Simulation summary

AlAs in F-43m, Lomer edge dislocation, Burgers vector 1/2⟨110⟩, line along ⟨110⟩, glide plane (001), core structure: 5/7 ring, dipole array with cores 20 Å apart; r2SCAN meta-GGA (remark: not checked against measurements; the crystal between the cell's cores is strongly sheared); shortest Al-As bond length at the As core 2.36 Å; length of the most extended aluminum–arsenic bond at the arsenic core 2.64 Å; homonuclear As-As bond length, As core 2.48 Å